First-principles data

HISS gives a Si vacancy plus 3 H atoms near the interface of Si$_{4}$O$_{5}$N$_{2}$ on an Si(001) substrate (depth in Si = 1.0 Å, relative to interface 1) (remark: one site in one model; the same calculation in HSE06 missed its lab check) a thermodynamic charge-state transition energy (+1/0) from the top of the silicon valence band of 0.73 eV and a thermodynamic charge-state transition energy (0/-1) from the top of the silicon valence band of 1.32 eV.
PBE0-D3(BJ)/SMD//B3LYP-D4 gives the aqueous cleavage of the Al-P bond of Al(OH)2(H2O)-PH2 (a cluster model of AlP) by H3PO4 (3 further explicit waters, etchant at 1 mol/L, a path on which the metal first binds the new group) (remark: this method missed its lab check; the change with temperature is unreliable; the metal has fewer neighbors than in many solids, so may react far more easily than its film; the metal may hold too few waters; ωB97M-V's barriers on metals are below measured ones) a log10 of the Eyring rate constant per bond (s⁻¹) at 80 °C and 1 M etchant of 8.8 and a log10 of the Eyring rate constant per bond (s⁻¹) at 160 °C and 1 M etchant of 9.8.
r²SCAN+rVV10//rev-vdW-DF2 predicts that the reaction Ru(C2H5)Cp(CO)2* → Ru(C2H5)Cp(CO)* + CO* on Ru(0001) precovered with 7.5 CO per nm² (surface cell area 1.59 nm²) (remark: the same calculation in rev-vdW-DF2 missed its lab check on clean surfaces' barriers) has an activation energy (E$_{a}$) relative to the adsorbed reactant state of 0.32 eV, a transition-state energy referenced to the vapor-phase reactant of -2.61 eV and a transition-state destabilization relative to the clean surface, both energies referenced to the gas (positive = less stable) of 0.56 eV.
rev-vdW-DF2 gives the band of the symmetric B-H stretch of BH2 bonded to two Ge (one mode per cell) at the reacting site after the step B2H6(g) → BH3* + BH3(g) (at the two atoms of one dimer (bare Ge and bare Ge)) on Ge(001)-(2×1) slab with the remaining surface sites passivated by hydrogen (cell area 2.6 nm²) (remark: the product may have lower forms) a harmonic frequency of 2464 1/cm.
optB88-vdW//rev-vdW-DF2 predicts that atomic O adsorbed on Rh(100) (remark: the same calculation in rev-vdW-DF2 missed its lab check) has a formation energy w.r.t. H$_{2}$O(g) + H$_{2}$(g) of 0.19 eV.
HSE06 hybrid DFT gives a Sb substitutional on La in hexagonal lanthanum sesquioxide (spin magnetic moments of 1 and 0 μB in charge states -1 and -2, respectively, metastable in charge state -2) (remark: one charge is never the lowest (negative U)) a configuration coordinate displacement ΔQ for the -1/-2 transition of 3.91 amu^½ Å and a peak atomic displacement for the -1/-2 charge-state pair of 0.29 Å.
rev-vdW-DF2 on r²SCAN+rVV10 geometries predicts that one Ar atom in amorphous Hf2Si2O5N2 (remark: not checked against measurements; a learned potential made the glass; in some cells what the saddle joins is unconfirmed, or the top is approximate, as no saddle converged, or the energy may include a settling of the glass) has a median E$_{a}$ for diffusion (highest transition state on the easiest route through the glass vs. the most stable site, n = 5 cells) of 3.06 eV.
RPBE//r²SCAN+rVV10 predicts that the etch step *YF + HCl(g) → *YF-Cl + H (on 1 O), where Cl is shared with Y and Y (HCl splitting its H-Cl bond) on fluorinated bixbyite Y2O3(111), with 3.1 bridging F per nm² (at a site with one Y that starts bonded to O at 2.21, O at 2.27, O at 2.30, O at 2.32, O at 2.34 and F at 2.40 Å, 1.94 nm² cell) (remark: not checked against measurements) has a ΔE (separated reactants → product) of -1.14 eV.
HSE06 hybrid DFT gives the complex formed by a Ta substitutional on Hf and a N substitutional on O in ordered Hf$_{0.5}$Zr$_{0.5}$O$_{2}$ (space group Pc) (polar orthorhombic phase, Hf and Zr in alternate (001) planes, charge -1, spin 1/2, on the O site with 2 Hf and 2 Zr at a mean 2.19 Å, about C1 symmetry, nucleus: O with 1 Ta at 2.07 Å, 1 Zr at 2.13 Å and 1 Hf at 2.15 Å, 2.07 Å from the atom with the most spin) an oxygen-17 hyperfine interaction tensor eigenvalue closest to zero of -1.28 MHz, an oxygen-17 hyperfine interaction tensor eigenvalue with the middle absolute value of 7.09 MHz, a ¹⁷O A-tensor eigenvalue of largest magnitude of 7.23 MHz and a core correction A$_{1c}$ to the ¹⁷O Fermi-contact hyperfine coupling of 0.32 MHz.
r2SCAN meta-GGA gives interstitial C next to interstitial O in 4H-SiC (space group P63mc) (net spin 1 μB at charge +1 and 0 μB at charge 0) (remark: this method missed its lab check) a (+1/0) charge transition level above the VBM of 1.64 eV and a (+1/0) charge transition level below the CBM of 0.97 eV.
DD-PBE0 on HSE06 geometries predicts that the complex formed by H at an interstitial site and a Be substitutional on Al in AlN (aluminium nitride) (charge -1, spin 1/2, about Cs symmetry, nucleus: Be with 4 N at 1.81 to 1.86 Å, part of the defect, 2.37 Å from the atom with the most spin) (remark: this charge is never the stable one) has an A$_{iso}$(⁹Be) of -1.03 MHz, an axial component b of the beryllium-9 hyperfine tensor (A∥ = A$_{iso}$ + 2b) of -0.46 MHz, a ⁹Be nuclear quadrupolar coupling constant C$_{Q}$ of -0.12 MHz and a Voronoi atomic spin population ρ of 0.001 electrons.
HSE06 hybrid DFT gives a Fe substitutional on Zr in monoclinic zirconium(IV) oxide (charge -2, spin 2, about C1 symmetry, nucleus: O with 2 Zr at 2.00 to 2.03 Å and 1 Fe at 2.15 Å, 2.15 Å from the atom with the most spin) a p contribution to the site's PAW-sphere spin magnetisation of 0.033 electrons.
r²SCAN molecular dynamics predicts that the recoil ejection of Cl from the surface of initially bare amorphous InGaZnO4, then modified (added HCl: 3.4 per nm²) (kick along the outward normal to the Cl atom, which has 1 Cl-In bond to the surface and lies 0.01 Å below the highest atom, 1.16 nm² cell at 0 K, one trajectory after a recoil of 4.921 eV) (remark: the fragment may still share charge with the slab where its flight was stopped; a learned potential made the glass) has an atomic-sphere magnetic moment of the Cl at t = 10.3 fs of 0.00 μ_B, an atomic-sphere magnetic moment of the Cl at t = 20.8 fs of 0.00 μ_B, an atomic-sphere magnetic moment of the Cl at t = 34.3 fs of 0.00 μ_B, an atomic-sphere magnetic moment of the Cl at t = 47.8 fs of 0.00 μ_B, an atomic-sphere magnetic moment of the Cl at t = 64.3 fs of 0.00 μ_B and an atomic-sphere magnetic moment of the Cl at t = 82.3 fs of 0.00 μ_B.
B3LYP-D4/C-PCM with no outer waters predicts that [Sc(SO$_{4}$)(OH)(H$_{2}$O)$_{5}$] in water (pentagonal bipyramidal, singlet, ligand bound by 1 sulfuryl O; ligand, in any protonation state: sulfate) has a Sc–O bond length to the sulfuryl donor of 2.152 Å, a bond length R(Sc–OH) of 1.941 Å, a minimum Sc–O(H2O) bond distance of 2.228 Å and a maximum Sc–O distance to coordinated water of 2.304 Å.
r²SCAN on HSE06 geometries predicts that Pd on Al's site in α-Al2O3 (space group R-3c) (charge -2, spin 1/2, about C1 symmetry, nucleus: O with 3 Al at 1.77 to 1.86 Å and 1 Pd at 2.10 Å, 2.1 Å from the atom with the most spin) (remark: in a test radical the isotropic part was over 25% off the all-electron value) has a ¹⁷O Fermi contact term of -18.2 MHz and an anisotropic part b of the ¹⁷O hyperfine interaction (A∥ = a$_{iso}$ + 2b) of -6.39 MHz.
r²SCAN with semicore states predicts that an O atom (bonded to 2 Ga and 1 Zn at 1.81 to 2.03 Å) in amorphous Ga-Zn oxide (Ga:Zn = 2:1) (defect-free, quenched sample 4) (remark: such values missed their lab check; a learned potential made the glass) has a ¹⁷O quadrupole coupling C_Q (eQV_zz/h) of 4.95 MHz.
r²SCAN molecular dynamics predicts that one impact of a neutral 25 eV Ar atom on α-quartz SiO2(0001) with 9.7 geminal silanols per nm², after 9.7 exchanges per nm² of OH for F (incident along the normal, on a line that passes 1.19 Å from F 1.3 Å above the top and 1.39 Å from Si at the top, slab at 0 K) (remark: not checked against measurements; one trajectory, not a mean) has a number of broken bonds remaining in the slab of 0.00.
rev-vdW-DF2 gives the reaction HI* → H* + I* on Ru/Si-terminated CsCl-type RuSi(110) precovered with 5.1 I per nm² (surface cell area 0.97 nm²) (remark: not checked against measurements; the layer rearranges into a higher form than its reference, and a lower one may exist) a ΔE of reaction with adsorbates at infinite separation of -0.30 eV.
rev-vdW-DF2 predicts that O_1 on clean TaC(100) (remark: not checked against measurements) has an E$_{ads}$ (vs. isolated atom, negative = bound) of -6.271 eV.
RPBE-D3//r²SCAN+rVV10 gives RuCp2 adsorbed on GaAs(110), with one OH on each top Ga and one H on each top As (associative (non-dissociative) adsorption at 0.74 nm⁻²) (remark: not checked against measurements; the surface is metastable, as it has a lower form) a ΔE$_{ads}$ (negative means binding) of -0.64 eV.
RPBE predicts that Ru substituting for Cu at the (112)[1-10] symmetric tilt grain boundary in θ-CuAl2 (one solute atom per 0.83 nm²) (remark: not checked against measurements; the fracture surfaces are metastable) has a change in Griffith work of interfacial separation per solute atom (Rice-Wang, negative if embrittling), solute kept at the site where cleavage finds it of 1.05 eV.
r²SCAN with semicore states predicts that an O atom (bonded to 3 In and 1 Ga at 1.89 to 2.25 Å) in amorphous In-Ga-O with In:Ga = 3:1 (quenched structure 5, no defects) (remark: such values missed their lab check; a learned potential made the glass) has a ¹⁷O quadrupole coupling C_Q (eQV_zz/h) of 1.13 MHz.
B3LYP-D4/C-PCM gives NH$_{3}$-assisted hydrolysis of the Si–N bond in the silicon nitride cluster model SiH(OH)$_{2}$-NHSiH$_{3}$ in aqueous solution (plus 3 explicit H2O, etchant conc. 1 M, proceeding associatively) (remark: this method missed its lab check; ωB97M-V's Si-N barriers are far below those from measured etch rates) a ΔG at 25 °C from the lower to the upper of the two points defining the ωB97M-V barrier of 66.3 kJ mol⁻¹.
HISS gives a Si vacancy plus 3 H atoms near the interface of Si$_{3}$N$_{4}$ on an Si(001) substrate (depth in Si = 3.8 Å, relative to interface 1) (remark: one site in one model; includes a wider rearrangement of the stack; not checked against measurements) a binding energy of 3 H atoms with respect to free atoms, positive for bound, Fermi level at the Si valence-band edge of 9.21 eV.
r²SCAN on HSE06 geometries predicts that a C substitutional on O in bixbyite diindium trioxide (space group Ia-3) (charge +3, spin 1/2, about C1 symmetry, nucleus: In with 5 O at 2.09 to 2.14 Å, 3.64 Å from the atom with the most spin) (remark: this charge is never the stable one) has a C$_{Q}$(¹¹⁵In) of 212 MHz and a Voronoi atomic spin population ρ of 0.004 electrons.
RPBE//rev-vdW-DF2 predicts that the reaction Ir(cod)(Cp)* → Ir(cyclo[CCHCHCHCH])(cod)* + H* on Ir(111) precovered with 7.4 O per nm² (1.61 nm² cell, cod: 1,5-cyclooctadiene) (remark: the barrier may be too high, as the path starts above the reactants' lowest state; any barrier to entering the layer is left out) has a transition-state energy referenced to the vapor-phase reactant of 1.42 eV.
RPBE-D3//r²SCAN+rVV10 gives C$_{2}$H$_{6}$ on the clean rutile SnO$_{2}$(110) surface (associative (non-dissociative) adsorption at 0.78 nm⁻²) (remark: depends on the slab's thickness) a ΔE$_{ads}$ (negative means binding) of -0.35 eV.
RPBE on r²SCAN geometries gives Bi migration by the vacancy mechanism in Os (space group P63/mmc) (on Os's site, paired with a vacancy of Os) (remark: not checked against measurements) a migration barrier within the (001) plane of 3.30 eV, an E$_{m}$ (3D), upper bound of 3.44 eV, an energy of the highest solute–vacancy exchange transition state above the lowest-energy solute–vacancy pair of 0.80 eV and a binding energy of the solute–vacancy pair (positive values mean binding) of 1.24 eV.
r²SCAN on r²SCAN+rVV10 geometries gives an S atom (bonded to O and 2 Cl) of intact adsorbed SOCl2 on am-HfO$_{2}$ with a surface OH concentration of 6.7 per nm² (adsorption density 0.84 nm⁻²) (remark: one small patch, and a learned potential made the glass; at best metastable, as a reacted form is lower; less sure, as electrons probably drifted into a level that the hole pulls down) a Q$_{Bader}$ of S (final state, incl. core-hole charge) of 1.33 e and an increase in the adsorbate's Bader electron population with the core hole (an overestimate of the charge transfer) of 0.50.
HSE06-D3(BJ) on r²SCAN+rVV10 geometries gives a lone HF molecule on pristine, unsupported monolayer InSe (transition-state structure for through-plane transport) (remark: bonds of the sheet break open; the molecule splits and forms again on the way) a theoretical zone-center energy gap in a periodic sheet of 64 atoms of 2.47 eV.
r²SCAN on HSE06 geometries gives a Pd substitutional on Zn in ZnO (zinc monoxide) (charge +1, spin 3/2, about C3v symmetry, nucleus: Zn with 4 O at 1.95 to 2.01 Å, 3.3 Å from the atom with the most spin, mean of 6 alike) a ⁶⁷Zn quadrupolar coupling constant C$_{Q}$ of 10.1 MHz and a Voronoi atomic spin population ρ of 0.009 electrons.
ωB97M-V/SMD//B3LYP-D4 with no outer waters gives [CoBr$_{2}$(H$_{2}$O)$_{4}$] in water (quartet state, octahedral geometry) an IAO partial charge of Co of 1.33 e, an average intrinsic atomic orbital (IAO) charge per Br ligand of -0.81 e, an average IAO charge per water ligand of 0.07 e, a most positive IAO partial charge among the hydrogen atoms of 0.430 e and an atomic spin population of cobalt of 2.78.